{"compound": "Be-doped GaN (P63mc, 2.08% of Ga sites substituted, 9.2×10²⁰ cm⁻³)", "system": "periodic array of neutral dopants, at the undoped r2SCAN lattice, no spin-orbit coupling", "method": "HSE06 on r2SCAN geometries", "remark": "not checked against measurements", "VBM position above EF [eV]": 0.142, "Fermi level position below the conduction band minimum [eV]": 3.285}
{"compound": "F-43m GaAs containing 6.9×10²⁰ cm⁻³ of Be_Ga defects (3.12% of Ga sites)", "system": "periodic array of neutral dopants, at the undoped r2SCAN lattice, no spin-orbit coupling", "method": "TASK on r2SCAN geometries", "remark": "not checked against measurements", "VBM position above EF [eV]": 0.232, "Fermi level position below the conduction band minimum [eV]": 1.802}
{"compound": "Si3Ge (P-4m2) doped with gallium to 7.5×10²⁰ cm⁻³ (6.25% of the germanium sites)", "system": "ordered alloy, periodic array of neutral dopants, at the undoped r2SCAN lattice, no spin-orbit coupling", "method": "TASK on r2SCAN geometries", "remark": "not checked against measurements", "E_VBM − EF of the pure host at equal hole concentration with a homogeneous compensating background charge [eV]": 0.317}
{"compound": "2H-MoTe2 (P63/mmc) with a substitutional As_Te density of 5.4×10²⁰ cm⁻³ (2.08% of the Te sublattice)", "system": "bulk layered crystal, periodic array of neutral dopants, at the undoped r2SCAN+rVV10 lattice, no spin-orbit coupling", "method": "r2SCAN on r2SCAN+rVV10 geometries", "remark": "not checked against measurements; the sampled k-points may miss some valleys", "E_VBM − EF of the pure host at equal hole concentration with a homogeneous compensating background charge [eV]": 0.138}
{"compound": "Mg-substituted GaN (P63mc, Ga-site dopant fraction 6.25%, dopant concentration 2.7×10²¹ cm⁻³)", "system": "periodic array of neutral dopants, at the undoped r2SCAN lattice, no spin-orbit coupling", "method": "TASK on r2SCAN geometries", "remark": "not checked against measurements; the Fermi level is uncertain", "VBM position above EF [eV]": 0.177, "Fermi level position below the conduction band minimum [eV]": 3.258}
{"compound": "Si3Ge (P-4m2) with Al on 12.5% of the Ge sites (1.5×10²¹ cm⁻³)", "system": "ordered alloy, periodic array of neutral dopants, at the undoped r2SCAN lattice, no spin-orbit coupling", "method": "HSE06 on r2SCAN geometries", "remark": "not checked against measurements", "rigid-band Fermi energy measured downward from the valence band edge of the dopant-free host at matched hole density [eV]": 0.423, "DOS(EF) of the pristine host under equivalent rigid-band hole doping [per eV per cm³]": 5.9e+21}
{"compound": "F-43m GaAs containing 6.9×10²⁰ cm⁻³ of Si_As defects (3.12% of As sites)", "system": "periodic array of neutral dopants, at the undoped r2SCAN lattice, no spin-orbit coupling", "method": "TASK on r2SCAN geometries", "remark": "not checked against measurements", "VBM position above EF [eV]": 0.228, "Fermi level position below the conduction band minimum [eV]": 1.748}
{"compound": "F-43m SiGe containing 7.3×10²⁰ cm⁻³ of B_Ge defects (3.12% of Ge sites)", "system": "ordered alloy, periodic array of neutral dopants, at the undoped r2SCAN lattice, no spin-orbit coupling", "method": "LAK on r2SCAN geometries", "remark": "not checked against measurements", "VBM position above EF [eV]": 0.283, "Fermi level position below the conduction band minimum [eV]": 1.376}
{"compound": "diamond-cubic Si (Fd-3m) with 3.12% of its atoms replaced by Ga (1.5×10²¹ cm⁻³)", "system": "periodic array of neutral dopants, at the undoped r2SCAN lattice, no spin-orbit coupling", "method": "TASK on r2SCAN geometries", "remark": "not checked against measurements", "VBM position above EF [eV]": 0.413, "Fermi level position below the conduction band minimum [eV]": 1.329}
{"compound": "crystalline InAs (F-43m) containing 6.25 Mg_In impurities per hundred In sites (1.1×10²¹ cm⁻³)", "system": "periodic array of neutral dopants, at the undoped r2SCAN+rVV10 lattice, no spin-orbit coupling", "method": "DFT (r2SCAN)", "remark": "not checked against measurements", "E_VBM − EF of the pure host at equal hole concentration with a homogeneous compensating background charge [eV]": 0.280}
{"compound": "1.85 at.% Ga-substituted Ge (Fd-3m, impurity density 8.1×10²⁰ cm⁻³)", "system": "periodic array of neutral dopants, at the undoped r2SCAN lattice, no spin-orbit coupling, conduction band edge taken at L", "method": "LAK on r2SCAN geometries", "remark": "not checked against measurements", "rigid-band Fermi energy measured downward from the valence band edge of the dopant-free host at matched hole density [eV]": 0.358, "DOS(EF) of the pristine host under equivalent rigid-band hole doping [per eV per cm³]": 3.8e+21}
{"compound": "2H-WSe2 (P63/mmc) with a substitutional Nb_W density of 5.0×10²⁰ cm⁻³ (3.12% of the W sublattice)", "system": "bulk layered crystal, periodic array of neutral dopants, at the undoped r2SCAN+rVV10 lattice, no spin-orbit coupling", "method": "TASK on r2SCAN+rVV10 geometries", "remark": "not checked against measurements", "rigid-band Fermi energy measured downward from the valence band edge of the dopant-free host at matched hole density [eV]": 0.265, "DOS(EF) of the pristine host under equivalent rigid-band hole doping [per eV per cm³]": 4.3e+21}
{"compound": "crystalline InP (F-43m) containing 6.25 C_P impurities per hundred P sites (1.2×10²¹ cm⁻³)", "system": "periodic array of neutral dopants, at the undoped r2SCAN+rVV10 lattice, no spin-orbit coupling", "method": "HSE06 on r2SCAN geometries", "remark": "not checked against measurements", "rigid-band Fermi energy measured downward from the valence band edge of the dopant-free host at matched hole density [eV]": 0.284, "DOS(EF) of the pristine host under equivalent rigid-band hole doping [per eV per cm³]": 6.8e+21}
{"compound": "Si3Ge (P-4m2) doped with aluminum to 3.8×10²⁰ cm⁻³ (1.04% of the silicon sites)", "system": "ordered alloy, periodic array of neutral dopants, site beside 2 Si and 2 Ge, at the undoped r2SCAN lattice, site symmetry mm2, no spin-orbit coupling", "method": "TASK on r2SCAN geometries", "remark": "not checked against measurements; another form is close in energy, and other methods may prefer it", "VBM position above EF [eV]": 0.200, "Fermi level position below the conduction band minimum [eV]": 0.910}
{"compound": "F-43m SiGe containing 7.3×10²⁰ cm⁻³ of In_Si defects (3.12% of Si sites)", "system": "ordered alloy, periodic array of neutral dopants, at the undoped r2SCAN lattice, no spin-orbit coupling", "method": "LAK on r2SCAN geometries", "remark": "not checked against measurements", "rigid-band Fermi energy measured downward from the valence band edge of the dopant-free host at matched hole density [eV]": 0.289, "DOS(EF) of the pristine host under equivalent rigid-band hole doping [per eV per cm³]": 4.1e+21}
{"compound": "2H-WS2 (P63/mmc) with a substitutional Ta_W density of 3.7×10²⁰ cm⁻³ (2% of the W sublattice)", "system": "bulk layered crystal, periodic array of neutral dopants, at the undoped r2SCAN+rVV10 lattice, no spin-orbit coupling", "method": "TASK on r2SCAN+rVV10 geometries", "remark": "not checked against measurements", "rigid-band Fermi energy measured downward from the valence band edge of the dopant-free host at matched hole density [eV]": 0.280, "DOS(EF) of the pristine host under equivalent rigid-band hole doping [per eV per cm³]": 2e+21}
{"compound": "2H-WS2 (P63/mmc) with a substitutional N_S density of 5.7×10²⁰ cm⁻³ (1.56% of the S sublattice)", "system": "bulk layered crystal, periodic array of neutral dopants, at the undoped r2SCAN+rVV10 lattice, no spin-orbit coupling", "method": "LAK on r2SCAN+rVV10 geometries", "remark": "not checked against measurements", "E_VBM − EF of the pure host at equal hole concentration with a homogeneous compensating background charge [eV]": 0.368}
{"compound": "4H-SiC (space group P6₃mc) in which B replaces 2.08% of the Si atoms (1.0×10²¹ cm⁻³)", "system": "periodic array of neutral dopants, site beside 4 C (hexagonal), at the undoped r2SCAN lattice, site symmetry 3m, no spin-orbit coupling", "method": "DFT (r2SCAN)", "remark": "not checked against measurements; another form is close in energy, and other methods may prefer it", "rigid-band Fermi energy measured downward from the valence band edge of the dopant-free host at matched hole density [eV]": 0.163, "DOS(EF) of the pristine host under equivalent rigid-band hole doping [per eV per cm³]": 9.3e+21}
{"compound": "boron-doped diamond (Fd-3m, 1.56% of C sites substituted, 2.8×10²¹ cm⁻³)", "system": "periodic array of neutral dopants, at the undoped r2SCAN lattice, no spin-orbit coupling", "method": "LAK on r2SCAN geometries", "remark": "not checked against measurements", "rigid-band Fermi energy measured downward from the valence band edge of the dopant-free host at matched hole density [eV]": 0.540, "DOS(EF) of the pristine host under equivalent rigid-band hole doping [per eV per cm³]": 8.1e+21}
{"compound": "1.56 at.% Ga-substituted Ge (Fd-3m, impurity density 6.8×10²⁰ cm⁻³)", "system": "periodic array of neutral dopants, at the undoped r2SCAN lattice, no spin-orbit coupling, conduction band edge taken at L", "method": "TASK on r2SCAN geometries", "remark": "not checked against measurements", "VBM position above EF [eV]": 0.355, "Fermi level position below the conduction band minimum [eV]": 1.113}
{"compound": "crystalline SiGe (F-43m) containing 6.25 Ga_Ge impurities per hundred Ge sites (1.5×10²¹ cm⁻³)", "system": "ordered alloy, periodic array of neutral dopants, at the undoped r2SCAN lattice, no spin-orbit coupling", "method": "LAK on r2SCAN geometries", "remark": "not checked against measurements", "E_VBM − EF of the pure host at equal hole concentration with a homogeneous compensating background charge [eV]": 0.440}
{"compound": "F-43m InAs containing 5.6×10²⁰ cm⁻³ of Mg_In defects (3.12% of In sites)", "system": "periodic array of neutral dopants, at the undoped r2SCAN+rVV10 lattice, no spin-orbit coupling", "method": "TASK on r2SCAN geometries", "remark": "not checked against measurements", "E_VBM − EF of the pure host at equal hole concentration with a homogeneous compensating background charge [eV]": 0.187}
{"compound": "F-43m GaAs containing 3.4×10²⁰ cm⁻³ of Cd_Ga defects (1.56% of Ga sites)", "system": "periodic array of neutral dopants, at the undoped r2SCAN lattice, no spin-orbit coupling", "method": "LAK on r2SCAN geometries", "remark": "not checked against measurements", "E_VBM − EF of the pure host at equal hole concentration with a homogeneous compensating background charge [eV]": 0.141}
{"compound": "4H-SiC (space group P6₃mc) in which Ga replaces 2.08% of the Si atoms (1.0×10²¹ cm⁻³)", "system": "periodic array of neutral dopants, site beside 4 C (hexagonal), at the undoped r2SCAN lattice, site symmetry 3m, no spin-orbit coupling", "method": "LAK on r2SCAN geometries", "remark": "not checked against measurements; another form is close in energy, and other methods may prefer it", "rigid-band Fermi energy measured downward from the valence band edge of the dopant-free host at matched hole density [eV]": 0.165, "DOS(EF) of the pristine host under equivalent rigid-band hole doping [per eV per cm³]": 9.2e+21}